First-principles data

| formula | space group | theory | remark | result |
|---|---|---|---|---|
| Cd2ZnSe3 | P3m1 | MACE-MPA-0 (machine-learned potential) | - | volume 28.0 Å³/atom |
| RuIr3 | P6_3/mmc | DFT-r2SCAN | - | lattice constant a 5.452 Å; lattice constant c 4.366 Å |
| Sr3SeS2 | P-3m1 | DFT-r2SCAN | doubtful | mean electron mass 0.41 m_e |
| YZr2Zn9 | C2/m | optPBE-vdW | - | density of states within about 0.4 eV of the Fermi level 0.686 states/eV per atom |